Formula, Space group, System, experiment, Method, Result
La3Rh4Ge4, Immm, -1.5% biaxial strain in the (001) plane, -, PBEsol, mean atomic volume 19.6 Å^3/atom
ZrSi2, Cmcm, -, -, PBEsol, bulk modulus K 136 GPa
Ag2ZnSiS4, Pc, "+3% uniaxial strain along [010], other dimensions held", unstrained Ag2ZnSiS4 (Pc): optical gap = 3.28 eV, HSE06, calculated E_gap 2.88 eV
NbMo3Se6Te2, P3m1, at 2 GPa, -, HSE06+D3(BJ), density of states N(E) averaged over approximately EF ± 0.4 eV 0.211 states/eV per atom